First-principles data

* gaseous Zn(iBu), name: isobutylzinc: ωB97M-V//ωB97X-D3(BJ) Zn 4s weight in the excess-electron MO of the relaxed anion 46 %, C 2p weight in the excess-electron MO of the relaxed anion 28 %, C 2s weight in the excess-electron MO of the relaxed anion 6 %, proportion of the added electron's orbital lying outside the occupied shells of the free atoms at the optimized anion geometry 17 %, root-mean-square (RMS) radius of the orbital occupied by the extra electron in the geometry-optimized anion 2.4 Å
* gaseous ZnCl(NH2), name: amidochlorozinc: ωB97M-V//ωB97X-D3(BJ) Zn 4s weight in the excess-electron MO of the relaxed anion 52 %, N 2p weight in the excess-electron MO of the relaxed anion 10 %, Cl 3p weight in the excess-electron MO of the relaxed anion 9 %, proportion of the added electron's orbital lying outside the occupied shells of the free atoms at the optimized anion geometry 24 %, root-mean-square (RMS) radius of the orbital occupied by the extra electron in the geometry-optimized anion 2.2 Å
* gaseous ZnMe(NSi2H6), name: (disilylamido)(methyl)zinc: ωB97M-V//ωB97X-D3(BJ) Zn 4s weight in the excess-electron MO of the relaxed anion 44 %, C 2p weight in the excess-electron MO of the relaxed anion 11 %, Si 3p weight in the excess-electron MO of the relaxed anion 4 %, C 2s weight in the excess-electron MO of the relaxed anion 4 %, N 2p weight in the excess-electron MO of the relaxed anion 4 %, proportion of the added electron's orbital lying outside the occupied shells of the free atoms at the optimized anion geometry 27 %